[r²SCAN] wurtzite CdO (space group P63mc), (11-20) surface, 7.3 Å film: ionization energy = 6.03 eV
[r²SCAN] (1 1 0)-oriented double perovskite Cs2NaInCl6 surface, 7.4 Å slab: ionization energy = 7.19 eV
[revPBE] Ga2AlP3, (010) slab, ~12 Å slab cut parallel to {110} of the cubic parent structure, with Sb occupying the outermost P sites: ionization energy = 4.17 eV
[PW91] HfSTe, isolated sheet, at an in-plane biaxial strain of +2.4% (remark: doubtful): ionization energy = 4.77 eV
[HSE06@PBE] (0 1 0)-oriented orthorhombic ordered Mg0.5Zn0.5O surface (space group Pmmn, no. 59), 8.5 Å slab: ionization energy = 6.56 eV
[GGA-PBEsol] (1 1 0)-oriented tetragonal Mg2SnZnO4 surface (space group I4mm, no. 107), 4.3 Å slab: ionization energy = 4.83 eV
[r2SCAN+D3(BJ)] monoclinic ordered InTe0.25Se0.25S0.5 (space group Pm, no. 6), isolated sheet, 2-layer-thick film (remark: doubtful): ionization energy = 6.09 eV
[GGA-PBEsol] La2Si3N4O3 (space group P-421m), (100) surface, 7.8 Å film: ionization energy = 3.90 eV
[GGA-PBEsol] (11-20)-oriented rhombohedral Mg2LaTaO6 surface (space group R-3, no. 148), 5.6 Å slab: ionization energy = 5.97 eV
[SCAN] (0 1 0)-oriented orthorhombic BeCd2SSe2 surface (space group Imm2, no. 44), 18.4 Å slab: ionization energy = 5.66 eV
[GGA-PBEsol] (0 1 0)-oriented fergusonite LaNbO4 surface, 5.7 Å slab: ionization energy = 6.84 eV
[PBE0@PBE] (1 0 0)-oriented orthorhombic ordered Si0.5Ge0.5O2 surface (space group Cmmm, no. 65), 9.2 Å slab: ionization energy = 9.61 eV
[GGA-PBE] (0 1 0)-oriented monoclinic Sc2TiSiO7 surface (space group Cm, no. 8), 13.0 Å slab: ionization energy = 6.24 eV
[PBE+D3(BJ)] (11-20)-oriented wurtzite CdTe surface, 11.7 Å slab: ionization energy = 5.36 eV; vs experimental value: CdTe (F-43m): ionisation energy 5.8 eV
[GGA-PBEsol] (1 0 0)-oriented orthorhombic ordered InP0.8As0.2 surface (space group Imm2, no. 44), 8.5 Å slab: ionization energy = 5.08 eV
[r2SCAN+rVV10] (11-20)-oriented rhombohedral BiGaO3 surface (space group R3c, no. 161), 11.0 Å slab: ionization energy = 6.73 eV
[GGA-PBEsol] ordered Al0.5Ga0.5Se0.5S0.5, isolated sheet (remark: doubtful): ionization energy = 6.03 eV
[HSE06@PBE] cassiterite (SnO2), (1 0 0) facet, 4.8 Å slab: ionization energy = 9.34 eV; vs experimental value: SnO2 (P42/mnm): ionisation energy 8.6 eV
[LDA] (11-20)-oriented trigonal MgZn2Te3 surface (space group P3m1, no. 156), 8.7 Å slab: ionization energy = 5.61 eV
[GGA-PBE] (11-20)-oriented rhombohedral ordered In0.5Al0.5P0.5Sb0.5 surface (space group R3m, no. 160), 4.2 Å slab: ionization energy = 5.34 eV
[PW91] (11-20)-oriented trigonal ordered Cd0.5Zn0.5Se surface (space group P3m1, no. 156), 6.2 Å slab: ionization energy = 5.87 eV
[PBEsol+D3] (1 1 0)-oriented orthorhombic InGa2P3 surface (space group Cmc2_1, no. 36), 11.7 Å slab: ionization energy = 5.24 eV
[RPBE] (1 1 0)-oriented chalcopyrite BeSnAs2 surface, 4.0 Å slab: ionization energy = 4.95 eV
[GGA-PBE] (0 0 1)-oriented tetragonal ZnS surface (space group P4_2/mnm, no. 136), 11.4 Å slab: ionization energy = 6.07 eV; vs experimental value: ZnS (phase not stated): ionisation energy 7.5 eV
[WC] (10-10)-oriented wurtzite InAs surface, 14.9 Å slab: ionization energy = 4.85 eV; vs experimental value: InAs (F-43m): ionisation energy 5.42 eV
[GGA-PBEsol] (11-20)-oriented rhombohedral Al2O3 surface (space group R3m, no. 160), 9.1 Å slab: ionization energy = 6.74 eV
[r²SCAN] (0 0 1)-oriented monoclinic MgGeO3 surface (space group C2/m, no. 12), 11.5 Å slab: ionization energy = 6.62 eV
[HSE06@PBE] trigonal WSTe (space group P-3m1, no. 164), isolated sheet, 3-layer-thick film (remark: doubtful): ionization energy = 5.17 eV
[revPBE] MgCdZn2S4 (space group P3m1), (11-20) surface, 3.9 Å film: ionization energy = 6.25 eV
[GGA-PBEsol] AgP2 (space group P21/c), (001) surface, 14.2 Å film: ionization energy = 5.21 eV
[GGA-PBE] (0 1 0)-oriented monoclinic Ge2SiC3 surface (space group Cm, no. 8), 9.6 Å slab: ionization energy = 4.62 eV
[GGA-PBE] Lu2PBi (space group R-3m), (11-20) surface, 4.0 Å film: ionization energy = 4.38 eV